## Ba2Ag2HfSe4S in Cm
DFT-PBEsol results
theoretical density: 6.725 g/cm^3
mean NN distance: 2.720 Å
a: 13.22 Å
lattice constant b: 4.047 Å
unit-cell edge length c: 10.74 Å
β (conventional cell): 119.1 degrees

## GaPbSiY in #123
SevenNet-l3i5 (machine-learned potential) results
mean atomic volume: 23.2 A^3/atom

## MnPtNiSn in F-43m, at 4 GPa
DFT (LDA) results
N(E) within ~0.2 eV of E_F: 0.626 states/eV per atom
mean Fermi velocity ⟨v_F⟩: 4.717 10⁵ m/s
spin polarization near E_F: -28.89 %
maximum site-projected spin moment: 3.419 μ_B

## AlN5Sc3Y in #44
DFT-r2SCAN results
lowest photon energy hν with α ≥ 10 μm⁻¹: 2.022 eV
optical reflectivity at a wavelength of 589 nm: 30.02 %
RI at 589 nm: 3.324
589 nm extinction coefficient: 0.550
RI at 193 nm: 2.489
193 nm extinction coefficient: 1.373

## Cd2Ga2Y in #139
DFT-PBEsol results
formation energy per atom: -0.26 eV atom⁻¹

## C3GeSi10 in #160
rev-vdW-DF2 results
mean atomic volume: 17.0 A^3/atom

## Al2NiPt in #225
DFT (LDA) results
formation energy per atom: -0.83 eV atom⁻¹

## AsHRb2Si in #11
PET-MAD-S 1.6 (machine-learned potential) results
formation energy per atom: -0.35 eV atom⁻¹

## ordered Hf0.25Ti0.75O2 in #89
DFT-PBEsol results
lowest photon energy hν with α ≥ 10 μm⁻¹: 3.100 eV
optical reflectivity at a wavelength of 589 nm: 23.89 %
RI at 589 nm: 2.912
589 nm extinction coefficient: 0.003
RI at 193 nm: 2.288
193 nm extinction coefficient: 1.884

## PbMg2ZnTe4 in Pmm2
DFT-r2SCAN results
mean atomic volume: 35.2 A^3/atom

## CoFeHf8Zn2 in #139
mBEEF results
N(E) within ~0.4 eV of E_F: 0.637 states/eV per atom
spin polarization near E_F: -9.31 %
maximum site-projected spin moment: 1.349 μ_B

## ordered Hf3Zr0.5Ti0.5O in #123
PBEsol+DMFT results
max. long-lived d moment (PM state): 0.182 μ_B
maximum short-time (τ = 0) d-shell moment: 1.625 μ_B
quasiparticle mass enhancement 1/Z: 1.056

## As2Ca3Lu3PS3 in #8
DFT-HSE06 results
calculated bandgap energy: 1.04 eV

## LaS4V in #88
optPBE-vdW results
elastic-constant Debye temperature T_D: 246.1 K

## AlMnO6Sc2 in #146
mBEEF results
N(E) within ~0.2 eV of E_F: 0.408 states/eV per atom
spin polarization near E_F: 100 %
maximum site-projected spin moment: 3.752 μ_B

## Al7Ti in #225, (001) plane strained biaxially by +2%
WC results
mean atomic volume: 16.3 A^3/atom

## Y2Al3InN6 in P1
DFT-r2SCAN results
remark: doubtful: it includes the strain energy of another functional's geometry
formation energy per atom: -1.32 eV atom⁻¹

## Ag3Se4Zr in #7
DFT-HSE06 results
calculated bandgap energy: 0.00 eV

## Mo2NbS8Sn in #38
rVV10 results
formation energy per atom: -0.67 eV atom⁻¹

## cadmium aluminate (CdAl2O4) in #74, cell parameters taken from CdFe2O4
DFT (LDA) results
calculated minimum direct energy gap: 1.456 eV

## calcium titanate (CaTiO3) in #87, cell parameters taken from PbTiO3
DFT-PBEsol results
hole effective mass m_h* harmonically averaged over directions: 2.177 m_e

## Co12TaTi3 in #71, under 3 GPa
DFT-PBEsol results
mean atomic volume: 11.3 A^3/atom

## F4H2Mg in #12
HSE06+D3(BJ) results
remark: doubtful: it includes the strain energy of another functional's geometry
formation energy per atom: -2.44 eV atom⁻¹

## Pt7Pb in Fm-3m
DFT-PBEsol results
bulk modulus: 241 GPa